Simulation summary

Formula, Space group, System, Theory, Remark, Result
CuIrI6, C2/m, -, SG4, -, density of states within about 0.2 eV of the Fermi energy 0.747 states/eV per atom
NbRu2Pt, P4/mmm, -, optB88-vdW, -, density of states within about 0.2 eV of the Fermi energy 0.797 states/eV per atom; mean magnitude of the group velocity on the Fermi surface 4.622 10⁵ m/s
WTiS2Se2, P-6m2, +1.2% biaxial strain in the (0001) plane, optB88-vdW, "doubtful: the average over energy may be far from the value at the Fermi level itself, and can even change the other way", density of states within about 0.2 eV of the Fermi energy 0.461 states/eV per atom
CrMnIrNi, Pmmm, -, WC, not the ground state; doubtful, density of states within about 0.2 eV of the Fermi energy 1.063 states/eV per atom; mean magnitude of the group velocity on the Fermi surface 2.968 10⁵ m/s